Computed values

ωB97X-V run on transition state of the gas-phase reaction MoO2Br2 + Si(CH3)(OSiH3)3 → MoO(OSi(OSiH3)3)(CH3)Br2, singlet path; second reactant: a molecular model of a methyl; surface modeled: a low-k organosilicate (remark: another of the model's groups binds in the highest saddle, which may lie too low) finished: imaginary-mode wavenumber (magnitude) = 247 cm^-1, length of the additional Mo-Si bond between the two reactants = 2.74 Å, Mayer bond order of the additional Mo–Si bond between the two reactants = 0.18, length of the additional Mo-O bond between the two reactants = 2.52 Å, Mayer bond order of the additional Mo–O bond between the two reactants = 0.15, Hirshfeld group charge Q of the atoms originating from the first reactant = -0.01 e
ωB97X-D3(BJ) run on the transition state of the gas-phase reaction Al(CH3CH(CH3)O)(CH3)2 + Si(OCH3)(OSiH3)3 → Al(OSi(OSiH3)3)(CH3)2 + CH3CH(CH3)OCH3, singlet path; second reactant: a molecular model of a methoxy group; surface modeled: silica finished: imaginary-mode wavenumber (magnitude) = 611 cm^-1, Hirshfeld group charge Q of the atoms originating from the first reactant = -0.08 e
ωB97X-D3(BJ) run on activated complex in the gas-phase abstraction reaction of SnCl4 with atomic hydrogen that yields SnCl3 and HCl, doublet path finished: imaginary-mode wavenumber (magnitude) = 1120 cm^-1, Hirshfeld group charge Q of the atoms originating from the first reactant = -0.04 e, spin density summed over the first reactant's atoms = 0.42
ωB97X-D3(BJ) run on the transition state of the gas-phase abstraction WF6 + H → WF5 + HF, doublet path finished: imaginary-mode wavenumber (magnitude) = 2116 cm^-1, length of the additional W-H bond between the two reactants = 2.82 Å, Mayer bond order of the additional W–H bond between the two reactants = 0.26, Hirshfeld group charge Q of the atoms originating from the first reactant = -0.10 e, spin density summed over the first reactant's atoms = 0.45
ωB97X-D3(BJ) run on the transition state of the gas-phase addition VOCl3 + N2H4 → V(NH2NH)(OH)Cl3, singlet path finished: imaginary-mode wavenumber (magnitude) = 1651 cm^-1, Hirshfeld group charge Q of the atoms originating from the first reactant = -0.42 e
ωB97X-D3(BJ) run on transition state of the gas-phase insertion WH2Cp2 + SiCl2 → WH(SiHCl2)Cp2, singlet path finished: imaginary-mode wavenumber (magnitude) = 503 cm^-1, Hirshfeld group charge Q of the atoms originating from the first reactant = 0.38 e
ωB97X-D3(BJ) run on the transition state of the gas-phase protolysis TaBr5 + HI → TaBr4I + HBr, singlet path finished: imaginary-mode wavenumber (magnitude) = 512 cm^-1, Hirshfeld group charge Q of the atoms originating from the first reactant = -0.04 e
ωB97X-D3(BJ) run on the transition state of the gas-phase abstraction TiBr4 + CH3 → TiBr3 + CH3Br, doublet path finished: imaginary-mode wavenumber (magnitude) = 561 cm^-1, length of the additional Ti-C bond between the two reactants = 4.09 Å, Mayer bond order of the additional Ti–C bond between the two reactants = 0.15, Hirshfeld group charge Q of the atoms originating from the first reactant = -0.08 e, spin density summed over the first reactant's atoms = 0.34
ωB97X-D3(BJ) run on transition state of the gas-phase reaction Hf(CH3)2Cp2 + B(OH)(OSiH3)2 → Hf(OB(OSiH3)2)(CH3)2Cp + CpH, singlet path; second reactant: a molecular model of boron's hydroxyl; surface modeled: silica finished: imaginary-mode wavenumber (magnitude) = 1254 cm^-1, Hirshfeld group charge Q of the atoms originating from the first reactant = 0.07 e
ωB97X-D3(BJ) run on first-order saddle point along the gas-phase silylation pathway from Pt(CH2CHCH2)2 + Si2H6 to Pt(CH2CHCH2)(SiH3) + SiH3CH2CHCH2, singlet path, step 2 of 2 finished: imaginary-mode wavenumber (magnitude) = 233 cm^-1, length of the additional Pt-Si bond between the two reactants = 2.46 Å, Mayer bond order of the additional Pt–Si bond between the two reactants = 0.52, length of the additional C-Si bond between the two reactants = 3.08 Å, Mayer bond order of the additional C–Si bond between the two reactants = 0.15, Hirshfeld group charge Q of the atoms originating from the first reactant = 0.25 e
ωB97X-D3(BJ) run on saddle point for MoCl5 + Si(NH2)(OSiH3)3 → Mo(NHSi(OSiH3)3)Cl4 + HCl on the gas-phase potential energy surface, doublet path; second reactant: a molecular model of an amino group on oxide; surface modeled: silicon oxynitride finished: imaginary-mode wavenumber (magnitude) = 597 cm^-1, Hirshfeld group charge Q of the atoms originating from the first reactant = 0.09 e, spin density summed over the first reactant's atoms = 0.99
ωB97X-D3(BJ) run on transition state of the gas-phase abstraction Si(CH3)3(N(CH3)2) + CH3 → Si(CH2)(CH3)2(N(CH3)2) + CH4, doublet path finished: imaginary-mode wavenumber (magnitude) = 1801 cm^-1, Hirshfeld group charge Q of the atoms originating from the first reactant = 0.01 e, spin density summed over the first reactant's atoms = 0.49
ωB97X-D3(BJ) run on the transition state of the gas-phase oxidative addition IrCl3 + SiH4 → IrH(SiH3)Cl3, singlet path, step 1 of 2 (remark: spin-contaminated) finished: imaginary-mode wavenumber (magnitude) = 90 cm^-1, Hirshfeld group charge Q of the atoms originating from the first reactant = 0.06 e
ωB97X-D3(BJ) run on the transition state of the gas-phase protolysis Cu(hfac)(vtms) + HCl → Cu(vtms)Cl + Hhfac, singlet path; Hhfac: hexafluoroacetylacetone (enol), hfac: hexafluoroacetylacetonate, vtms: vinyltrimethylsilane, SiC5H12 finished: imaginary-mode wavenumber (magnitude) = 160 cm^-1, Hirshfeld group charge Q of the atoms originating from the first reactant = 0.05 e
ωB97X-D3(BJ) run on BCl3 + HN(CH3)2 → BCl2N(CH3)2 + HCl TS (protolysis, gas phase), singlet path finished: imaginary-mode wavenumber (magnitude) = 534 cm^-1, Hirshfeld group charge Q of the atoms originating from the first reactant = -0.31 e
ωB97X-D3(BJ) run on transition state (TS) of HfI4(g) + Si(NH2)4(g) → Hf(NH2)I3(g) + SiI(NH2)3(g), singlet path; second reactant: a molecular model of an amino group; surface modeled: silicon nitride (remark: another of the model's groups binds in the highest saddle, which may lie too low) finished: imaginary-mode wavenumber (magnitude) = 42 cm^-1, length of the additional Hf-N bond between the two reactants = 2.29 Å, Mayer bond order of the additional Hf–N bond between the two reactants = 0.56, I···H separation in the shorter of the additional bonds joining the reactants = 2.49 Å, I–H Mayer bond order (shorter extra bond linking the reactants) = 0.17, d(I–H) of the longer extra bond linking the two reactants = 2.51 Å
ωB97X-D3(BJ) run on CrO2Cl2 + HCOOH → CrO2(HCOO)Cl + HCl TS (protolysis, gas phase), singlet path finished: imaginary-mode wavenumber (magnitude) = 249 cm^-1, Hirshfeld group charge Q of the atoms originating from the first reactant = 0.01 e
ωB97X-D3(BJ) run on transition state of the gas-phase reaction CoCp(CO)2 + Si(NH2)4 → Co(NH2)(CO)2 + Si(NH2)3(cyclo[CHCHCHCHCH]), triplet path; second reactant: a molecular model of an amino group; surface modeled: silicon nitride (remark: another of the model's groups binds in the highest saddle, which may lie too low) finished: imaginary-mode wavenumber (magnitude) = 170 cm^-1, length of the additional Co-N bond between the two reactants = 2.13 Å, Mayer bond order of the additional Co–N bond between the two reactants = 0.38, Hirshfeld group charge Q of the atoms originating from the first reactant = -0.13 e, spin density summed over the first reactant's atoms = 1.92
ωB97X-D3(BJ) run on activated complex in the gas-phase reaction between Si(OCH3)3(CH2CH2CH3) and cyclic CH2SiH2CH2SiH2 yielding Si(OCH3)2(CH2CH2CH3)(CH2SiH2CH2SiH2OCH3), singlet path; second reactant: a molecular model of a carbosilane ring of two Si; surface modeled: a low-k organosilicate finished: imaginary-mode wavenumber (magnitude) = 192 cm^-1, Hirshfeld group charge Q of the atoms originating from the first reactant = 0.16 e
ωB97X-D3(BJ) run on transition state of the gas-phase oxidative addition Ir(MeCp) + CH3OH → IrH(CH3O)(MeCp), singlet path finished: imaginary-mode wavenumber (magnitude) = 1162 cm^-1, Hirshfeld group charge Q of the atoms originating from the first reactant = 0.01 e
ωB97X-D3(BJ) run on gas-phase abstraction TS connecting the reactants MoO2F2 + SiH3 to the products MoO2F + SiH3F, doublet path finished: imaginary-mode wavenumber (magnitude) = 140 cm^-1, length of the additional Mo-Si bond between the two reactants = 2.72 Å, Mayer bond order of the additional Mo–Si bond between the two reactants = 0.49, Hirshfeld group charge Q of the atoms originating from the first reactant = -0.19 e, spin density summed over the first reactant's atoms = 0.58
ωB97X-D3(BJ) run on transition state of the gas-phase ligand exchange Co(acac)2 + AlH3 → CoH(acac) + AlH2(acac), quartet path, step 2 of 2; acac: acetylacetonate finished: imaginary-mode wavenumber (magnitude) = 84 cm^-1, length of the additional Co-Al bond between the two reactants = 2.47 Å, Mayer bond order of the additional Co–Al bond between the two reactants = 0.42, length of the additional Co-H bond between the two reactants = 1.84 Å, Mayer bond order of the additional Co–H bond between the two reactants = 0.35, Hirshfeld group charge Q of the atoms originating from the first reactant = 0.05 e
ωB97X-D3(BJ) run on transition state of the gas-phase ligand exchange Cu(acac)2 + AlH(CH3)2 → CuH(acac) + Al(acac)(CH3)2, doublet path, step 1 of 2; acac: acetylacetonate finished: imaginary-mode wavenumber (magnitude) = 53 cm^-1, length of the additional Cu-Al bond between the two reactants = 2.74 Å, Mayer bond order of the additional Cu–Al bond between the two reactants = 0.16, Hirshfeld group charge Q of the atoms originating from the first reactant = 0.26 e, spin density summed over the first reactant's atoms = 0.99
ωB97X-D3(BJ) run on the transition state of the gas-phase silylation IrCl3 + Si2H6 → Ir(SiH3)Cl2 + SiH3Cl, triplet path finished: imaginary-mode wavenumber (magnitude) = 232 cm^-1, length of the additional Ir-H bond between the two reactants = 1.65 Å, Mayer bond order of the additional Ir–H bond between the two reactants = 0.54, Hirshfeld group charge Q of the atoms originating from the first reactant = -0.22 e, spin density summed over the first reactant's atoms = 1.34